First-principles data

With PBEsol on HSE06 geometries, we obtain for an O vacancy (charge 0; 5.2 Å into the amorphous SiO2 from the interface; nearest its centre are Si at 1.3 Å, Si at 1.4 Å and O at 2.2 Å) in a stack of SiO2-on-Si3N4 structure (remark: atoms' shifts narrowly missed their lab check; one small model of the interface) an initial-state O 1s binding-energy shift caused by the defect (one atom 2.7 Å from the defect's centre) of -0.05 eV, an initial-state Si 2p binding-energy shift caused by the defect (one atom 3.2 Å from the defect's centre) of -0.02 eV, an initial-state O 1s binding-energy shift caused by the defect (one atom 3.3 Å from the defect's centre) of -0.09 eV, an initial-state Si 2p binding-energy shift caused by the defect (one atom 3.7 Å from the defect's centre, the lower in value of 2 sorts there) of -0.02 eV, an initial-state Si 2p binding-energy shift caused by the defect (mean over 2 atoms 3.7 Å from the defect's centre, the higher in value of 2 sorts there) of 0.08 eV and an initial-state O 1s binding-energy shift caused by the defect (one atom 3.9 Å from the defect's centre) of -0.01 eV.
Calculations on a Ge dangling bond (backed by three Ge) (charge 0; spin moment 1 μB; 0.9 Å into the Ge from the interface; nearest its centre are Ge at 0.0 Å, Ge at 2.5 Å and Ge at 2.5 Å) in a stack of nitrided GeO2 on Ge(001) with PBEsol on HSE06 geometries (remark: atoms' shifts narrowly missed their lab check; one small model of the interface) yield an initial-state O 1s binding-energy shift caused by the defect (one atom 3.7 Å from the defect's centre) of 0.00 eV, an initial-state N 1s binding-energy shift caused by the defect (one atom 3.7 Å from the defect's centre) of -0.07 eV, an initial-state Ge 2p binding-energy shift caused by the defect (mean over 2 atoms 3.8 Å from the defect's centre) of -0.03 eV, an initial-state Ge 2p binding-energy shift caused by the defect (one atom 3.9 Å from the defect's centre) of -0.04 eV, an initial-state Ge 2p binding-energy shift caused by the defect (mean over 2 atoms 4.0 Å from the defect's centre) of -0.04 eV and an initial-state Ge 2p binding-energy shift caused by the defect (mean over 2 atoms 4.1 Å from the defect's centre) of -0.02 eV.
Calculations on an O vacancy (charge +1; spin moment 1 μB; 5.9 Å into the monoclinic HfO2 from the interface; nearest its centre are Hf at 2.1 Å, Hf at 2.2 Å and Hf at 2.2 Å) in a stack of monoclinic-phase (001) HfO2 on top of a-SiO2 with PBEsol on HSE06 geometries (remark: atoms' shifts narrowly missed their lab check; one small model of the interface) yield an initial-state O 1s binding-energy shift caused by the defect (one atom 3.6 Å from the defect's centre) of 0.21 eV, an initial-state Hf 4f binding-energy shift caused by the defect (one atom 3.7 Å from the defect's centre) of 0.22 eV and an initial-state O 1s binding-energy shift caused by the defect (one atom 3.7 Å from the defect's centre) of 0.12 eV.
Calculations on an O vacancy (charge 0; 5.4 Å into the amorphous SiO2 from the interface; nearest its centre are Si at 1.4 Å, Si at 1.4 Å and O at 2.1 Å) in a stack of SiO2 on (1-100) 4H-SiC with PBEsol on HSE06 geometries (remark: atoms' shifts narrowly missed their lab check; one small model of the interface) yield an initial-state O 1s binding-energy shift caused by the defect (one atom 2.7 Å from the defect's centre) of -0.08 eV, an initial-state O 1s binding-energy shift caused by the defect (one atom 2.9 Å from the defect's centre) of 0.09 eV, an initial-state Si 2p binding-energy shift caused by the defect (one atom 3.0 Å from the defect's centre) of 0.05 eV, an initial-state Si 2p binding-energy shift caused by the defect (one atom 3.1 Å from the defect's centre) of 0.00 eV, an initial-state O 1s binding-energy shift caused by the defect (one atom 3.1 Å from the defect's centre) of 0.08 eV and an initial-state O 1s binding-energy shift caused by the defect (one atom 3.4 Å from the defect's centre) of 0.03 eV.
With PBEsol on HSE06 geometries, we obtain for W on In's site with added H (charge +4; 4.5 Å into the amorphous In3GaZn2O8 from the interface; nearest its centre are O at 1.3 Å, W at 1.5 Å and H at 1.5 Å) in a stack of HfO2 on In3GaZn2O8 (both amorphous) (remark: atoms' shifts narrowly missed their lab check; one small model of the interface; includes a wider rearrangement of the stack) an initial-state O 1s binding-energy shift caused by the defect (one atom 1.3 Å from the defect's centre) of 1.17 eV, an initial-state O 1s binding-energy shift caused by the defect (one atom 1.7 Å from the defect's centre) of 1.66 eV, an initial-state O 1s binding-energy shift caused by the defect (one atom 2.0 Å from the defect's centre) of 1.76 eV, an initial-state O 1s binding-energy shift caused by the defect (one atom 2.2 Å from the defect's centre) of 0.71 eV, an initial-state O 1s binding-energy shift caused by the defect (one atom 2.5 Å from the defect's centre) of 1.40 eV and an initial-state Zn 2p binding-energy shift caused by the defect (one atom 2.6 Å from the defect's centre) of 1.22 eV.
With PBEsol on HSE06 geometries, we obtain for an O vacancy with added 2 H (charge +4; 1.0 Å into the amorphous HfO2 from the interface; nearest its centre are O at 1.5 Å, H at 1.6 Å and O at 1.8 Å) in a stack of amorphous HfO2 on amorphous InGa3Zn2O8 (remark: atoms' shifts narrowly missed their lab check; one small model of the interface; includes a wider rearrangement of the stack; the passivant doesn't stay bonded at the defect) an initial-state O 1s binding-energy shift caused by the defect (one atom 4.3 Å from the defect's centre) of 0.30 eV.
With PBEsol on HSE06 geometries, we obtain for a Zn vacancy with added H (charge +2; spin moment 1 μB; 2.5 Å into the amorphous InGaZn4O7 from the interface; nearest its centre are O at 1.4 Å, Ga at 1.4 Å and O at 1.9 Å) in a stack of HfO2 on InGaZn4O7 (both amorphous) (remark: atoms' shifts narrowly missed their lab check; one small model of the interface; includes a wider rearrangement of the stack; atoms move off their sites; the passivant doesn't stay bonded at the defect) an initial-state O 1s binding-energy shift caused by the defect (one atom 1.4 Å from the defect's centre) of 0.77 eV, an initial-state Ga 2p binding-energy shift caused by the defect (one atom 1.4 Å from the defect's centre) of 0.49 eV, an initial-state O 1s binding-energy shift caused by the defect (one atom 1.9 Å from the defect's centre) of 2.81 eV, an initial-state O 1s binding-energy shift caused by the defect (one atom 2.0 Å from the defect's centre) of 0.19 eV, an initial-state Zn 2p binding-energy shift caused by the defect (one atom 2.3 Å from the defect's centre) of -0.02 eV and an initial-state In 3d binding-energy shift caused by the defect (one atom 2.5 Å from the defect's centre) of -0.06 eV.
Calculations on a Si dangling bond (backed by two Si and one O) (charge -1; 0.1 Å into the Si from the Si/SiO2 interface at the channel's lower face; nearest its centre are Si at 0.0 Å, O at 1.7 Å and Si at 2.4 Å) in a stack of ZrO2/SiO2 gate stack on Si(001) with PBEsol on HSE06 geometries (remark: atoms' shifts narrowly missed their lab check; one small model of the interface) yield an initial-state O 1s binding-energy shift caused by the defect (one atom 4.4 Å from the defect's centre) of -0.24 eV.
With PBEsol on r2SCAN geometries, we obtain for F on O's site (3.8 Å into the orthorhombic Hf0.5Zr0.5O2 from the electrode's outer plane that the polarization points towards; nearest its centre are F at 0.0 Å, Hf at 2.1 Å and Zr at 2.2 Å) in a stack of orthorhombic-phase Hf0.5Zr0.5O2 with TiN(111) top and bottom electrodes and 5.6 O atoms added per nm² (remark: atoms' shifts narrowly missed their lab check; one small model of the interface; the oxide has a head-to-head domain wall) an initial-state O 1s binding-energy shift caused by the defect (mean over 2 atoms 2.7 Å from the defect's centre) of 0.08 eV, an initial-state O 1s binding-energy shift caused by the defect (one atom 2.8 Å from the defect's centre) of 0.07 eV, an initial-state Zr 3d binding-energy shift caused by the defect (one atom 3.0 Å from the defect's centre) of -0.04 eV, an initial-state O 1s binding-energy shift caused by the defect (one atom 3.0 Å from the defect's centre) of 0.06 eV, an initial-state O 1s binding-energy shift caused by the defect (mean over 2 atoms 3.3 Å from the defect's centre) of 0.09 eV and an initial-state O 1s binding-energy shift caused by the defect (one atom 3.4 Å from the defect's centre) of 0.05 eV.
Calculations on an O vacancy with added S (charge +6; 0.9 Å into the amorphous InGaZnO4 from the interface; nearest its centre are S at 0.0 Å, O at 1.5 Å and O at 1.5 Å) in a stack of amorphous Al2O3 on amorphous InGaZnO4 with PBEsol on HSE06 geometries (remark: atoms' shifts narrowly missed their lab check; one small model of the interface; includes a wider rearrangement of the stack; an unsure alignment; atoms move off their sites) yield an initial-state O 1s binding-energy shift caused by the defect (one atom 1.5 Å from the defect's centre, the 3rd highest in value of 3 sorts there) of 1.82 eV, an initial-state O 1s binding-energy shift caused by the defect (one atom 1.5 Å from the defect's centre, the 2nd highest in value of 3 sorts there) of 2.19 eV, an initial-state O 1s binding-energy shift caused by the defect (one atom 1.5 Å from the defect's centre, the highest in value of 3 sorts there) of 3.09 eV, an initial-state In 3d binding-energy shift caused by the defect (one atom 2.6 Å from the defect's centre) of 1.16 eV, an initial-state Zn 2p binding-energy shift caused by the defect (one atom 2.9 Å from the defect's centre) of 1.18 eV and an initial-state Al 2p binding-energy shift caused by the defect (one atom 3.0 Å from the defect's centre) of 1.22 eV.
With PBEsol on HSE06 geometries, we obtain for interstitial H (charge -1; 4.0 Å into the amorphous ZrO2 from the interface; nearest its centre are H at 0.0 Å, Zr at 2.1 Å and Zr at 2.2 Å) in a stack of ZrO2 on Al2O3 (both amorphous) (remark: atoms' shifts narrowly missed their lab check; one small model of the interface; includes a wider rearrangement of the stack) an initial-state O 1s binding-energy shift caused by the defect (one atom 2.5 Å from the defect's centre, the higher in value of 2 sorts there) of -0.07 eV, an initial-state Zr 3d binding-energy shift caused by the defect (mean over 2 atoms 2.6 Å from the defect's centre) of -0.05 eV, an initial-state O 1s binding-energy shift caused by the defect (one atom 2.6 Å from the defect's centre) of -0.13 eV, an initial-state O 1s binding-energy shift caused by the defect (one atom 2.7 Å from the defect's centre) of -0.10 eV, an initial-state O 1s binding-energy shift caused by the defect (one atom 3.0 Å from the defect's centre) of -0.29 eV and an initial-state O 1s binding-energy shift caused by the defect (one atom 3.2 Å from the defect's centre) of -0.16 eV.
With PBEsol on HSE06 geometries, we obtain for a regular Si-Si bond with added F (charge -1; 0.3 Å into the amorphous SiO2 from the interface; nearest its centre are Si at 1.3 Å, Si at 1.7 Å and F at 1.9 Å) in a stack of SiO2 on Si(001) (remark: atoms' shifts narrowly missed their lab check; one small model of the interface; the passivant doesn't stay bonded at the defect) an initial-state O 1s binding-energy shift caused by the defect (one atom 2.8 Å from the defect's centre, the higher in value of 2 sorts there) of -0.35 eV, an initial-state Si 2p binding-energy shift caused by the defect (one atom 3.0 Å from the defect's centre, the lower in value of 2 sorts there) of -0.39 eV, an initial-state Si 2p binding-energy shift caused by the defect (one atom 3.0 Å from the defect's centre, the higher in value of 2 sorts there) of -0.22 eV, an initial-state O 1s binding-energy shift caused by the defect (one atom 3.4 Å from the defect's centre) of -0.38 eV, an initial-state Si 2p binding-energy shift caused by the defect (one atom 3.5 Å from the defect's centre) of -0.33 eV and an initial-state O 1s binding-energy shift caused by the defect (one atom 3.6 Å from the defect's centre) of -0.38 eV.